Q: What does HSE06 on r2SCAN+rVV10 geometries give for antipolar orthorhombic (Pbca) Hf0.5Zr0.5O2 with Pb on 3.12% of the cation sites and compensating vacancies on 1.56% of the O sites (stress-free, one quasi-random Zr16Hf15PbO63 cell) (remark: not checked against measurements)?
A: The calculated band gap (counting any defect levels) is 4.31 eV.

Q: What does r²SCAN give for N at the coincidence-lattice interface of Ru(0001) on Ti(0001) (1 solute per 1.01 nm², 16:13 surface unit cell match, twist angle 13.9°, Ti strain 2.2% and 2.2%) (remark: not checked against measurements; an idealized interface, with no sites tried inside the Ti; the conductor would break within itself first)?
A: The free-surface segregation energy from an interstitial site in bulk Ru (negative if bound) (solute on the Ru fracture surface) is -3.15 eV.

Q: What does scalar-relativistic CCSD(T) give for a neutral Se atom interacting with a neutral Lu atom in vacuum (lowest-lying state found, measured from the free-atom dissociation limit) (remark: not checked against measurements)?
A: The interaction energy (1.1 Å apart) is 122.4 eV, the interaction energy (1.2 Å apart) is 78.85 eV, the interaction energy (1.4 Å apart) is 33.41 eV, the interaction energy (1.5 Å apart) is 21.23 eV, the interaction energy (1.6 Å apart) is 12.79 eV and the interaction energy (1.8 Å apart) is 2.649 eV.

Task: estimate the r2SCAN+rVV10//rev-vdW-DF2 result for the reaction MoBr* → Mo* + Br* on Si-terminated tetragonal MoSi2(112) precovered with 12.1 O per nm² (1.24 nm² cell) (remark: the same calculation in rev-vdW-DF2 missed its lab check on clean surfaces' barriers; the surface itself rearranges; the layer rearranges into a higher form than its reference, and a lower one may exist; the layer has a lower arrangement that the search missed; may include a further rebuilding of the surface).
Answer: activation barrier from the adsorbed reactant 0.29 eV

Task: estimate the r2SCAN ΔSCF on r2SCAN+rVV10 geometries result for a surface O atom (bonded to H and Zn, and to Al of the adsorbate; 1.5 Å below the adsorbate-free surface's top heavy atom) beside reacted AlEt3 (split into C4H10Al (on O) and C2H5 (on Ga)) on amorphous InGaZnO4 with a surface OH density of 6.9 nm⁻² (0.86 nm⁻² coverage) (remark: its lab check passed, but had no case like this; one small patch, and a learned potential made the glass; the surface is metastable, as it has a lower form; other products may be lower).
Answer: core-level O 1s binding energy (from the vacuum level of the adsorbate-free surface, calibrated to one measured line) 536.73 eV, core-level O 1s binding-energy shift (relative to the substrate's own line) 2.18 eV, initial-state part of the O 1s shift (relative to the substrate's own line) 0.87 eV and final-state (screening) part of the O 1s shift (relative to the substrate's own line) 1.31 eV

Task: estimate the r²SCAN result for an O vacancy near the interface of amorphous SiO2 on amorphous InGaZnO4 (model 2) (5.5 Å into the amorphous InGaZnO4 from interface 2, at a site bonded to 3 Ga + 1 In) (remark: one site in one model; shallow levels aren't counted; a lower structure may be missing).
Answer: stable charge across the gap of amorphous InGaZnO4 2 e

Task: estimate the r²SCAN result for m-phase ZrO2 (P21/c) with a titanium content of 6.25% of all cations (ε_xx = ε_yy = +2% referred to the polar phase's (111) plane, this phase's own lowest-energy orientation, one SQS realization, Zr30Ti2O64) (remark: not checked against measurements).
Answer: shortest edge of the pseudocubic cell 4.969 Å, middle edge of the pseudocubic cell 5.147 Å and longest edge of the pseudocubic cell 5.331 Å

Q: What does TASK on r2SCAN geometries give for SiGe (F-43m) with N on 1.56% of the Si sites (3.7×10²⁰ cm⁻³) (ordered alloy, periodic array of neutral dopants, at the undoped r2SCAN lattice, no spin-orbit coupling) (remark: not checked against measurements)?
A: The energy of the conduction valley at L relative to the band edge (undoped host) is 0.541 eV and the change on doping in the energy of the conduction valley at L relative to the band edge is 0.026 eV.

Q: What does r2SCAN+rVV10 give for the reaction C5H7O2* + NH3 → Hacac + NH2* at a full inhibitor layer of acetylacetone (enol) (bound by Hacac → C5H7O2* + ½ H2; 2.5 per nm²) on bare Ru(0001) surface (1.57 nm² surface unit cell) (remark: this method missed its lab check on layers' densities and losses; a higher saddle may lie on the way)?
A: The activation barrier (from the adsorbed state) is 1.49 eV and the transition-state energy (relative to the separated reactants) is 0.66 eV.

Q: What does binary-encounter-Bethe (BEB) theory on Hartree-Fock orbitals with an ωB97M-V threshold give for gaseous SiH(NsBu2) (name: (di-sec-butylamido)hydridosilicon) (remark: not checked against measurements)?
A: The total electron-impact ionization cross section at 70 eV is 26.5 Å², the total electron-impact ionization cross section at 100 eV is 25.7 Å², the total electron-impact ionization cross section at 200 eV is 20.2 Å², the total electron-impact ionization cross section at 500 eV is 11.7 Å² and the total electron-impact ionization cross section at 1000 eV is 7.08 Å².

Q: What does HSE give for hexagonal wurtzite Al0.75Sc0.25N with 4.17% anion-site As doping (fully relaxed, single Al36Sc12N46As2 SQS, single domain) (remark: not checked against measurements)?
A: The piezoelectric constant e33 is 1.99 C/m², the piezoelectric constant e31 is -0.60 C/m², the piezoelectric constant e15 is -0.24 C/m² and the piezoelectric constant e31,f of a clamped film is -1.48 C/m².

Q: What does optB88-vdW//r2SCAN+rVV10 give for tricarbonyl(trimethylenemethane)ruthenium adsorbed on a full inhibitor layer of trimethoxy(propyl)silane (bound by Si(nPr)(OMe)3 + H* → SiC5H13O2* + CH4O; 1.8 per nm²), less one molecule per cell, on TiN(111), with a full layer of O in the places of the next N, and H on one O in three (1.62 nm² cell) (remark: not checked against measurements)?
A: The molecular adsorption energy (negative if bound) is -0.99 eV.